Rb₂SnAs₂ (rubidium tin arsenide) in Ibam, No. 72 by r²SCAN => shear modulus 8 GPa, Young's modulus 21 GPa
eta-Hf₃N₂ in R3̄m, No. 166 by r²SCAN => phonon-limited resistivity at 300 K 28.9 μΩ cm
Ca2Ga3Ge in Pmm2, (001) surface by r²SCAN => surface energy 0.88 J/m2
V5B6 in Cmmm by r²SCAN => resistivity at 300 K of a square wire 8 nm wide in r2SCAN, with any correction for spin-orbit coupling 21.4 μΩ cm, Drude lifetime of the electrons at 300 K 22.05 fs, phonon-limited resistivity at 77 K by Ziman's formula in r2SCAN, with any correction for spin-orbit coupling 0.45 μΩ cm, plasma energy in r2SCAN 4.20 eV, rise of the phonon-limited resistivity with temperature at 300 K in r2SCAN, with any correction for spin-orbit coupling 0.493 % per K, ratio of the highest to the lowest resistivity by direction in r2SCAN, with any correction for spin-orbit coupling 1.47
Hf₃TaN₂ (hafnium tantalum nitride) in Cmcm, No. 63, (112) face by r²SCAN => surface energy 2.50 J/m2
Lu-Ni-Al compound Lu₃Ni₆Al₂ in Im3̄m, No. 229 by r²SCAN => phonon-limited resistivity at 300 K 41.8 μΩ cm
B1 Ga1 O4 Sr1 in Ccc2, No. 37 by HSE => computed band gap 5.64 eV
CsDy2Cl7 in Pnma by r²SCAN+rVV10 => bulk modulus 22 GPa
Ti₃NbO₈ (titanium niobium oxide) in P2/m, No. 10 by r²SCAN+rVV10 => volume 10.7 Å³/atom
Zr5C4 in P-1 by r²SCAN => density 6.37 g/cm³, energy above competing phases 1 meV/atom, cohesive energy 7.49 eV/atom, states at Fermi level 0.30 per eV per atom
InZr₄S₈ (indium zirconium sulfide) in R3̄m, No. 166 by r²SCAN => density 3.53 g/cm³, energy above competing phases 3 meV/atom, cohesive energy 5.41 eV/atom, states at Fermi level 0.36 per eV per atom
As4 Be1 Ge2 Zn1(103) slab in I4̄, No. 82 by r²SCAN (remark: may be polar) => surface energy 0.89 J/m2
PbCl2-type ThS2 in Pnma by HSE => computed least direct gap 1.68 eV
Ca3 Ga2 O12 Pb2 Si1(110) slab in I4₁/acd, No. 142 by r²SCAN (remark: perhaps lowered by a distortion) => surface energy 1.79 J/m2
LaGaTe2 in Pmc21 by r²SCAN+rVV10 => density 6.20 g/cm³, energy above competing phases 55 meV/atom, cohesive energy 4.29 eV/atom, states at Fermi level 0.10 per eV per atom
Ni-Ir compound Ni₈Ir₃ in C2/m, No. 12 by r²SCAN => volume 11.7 Å³/atom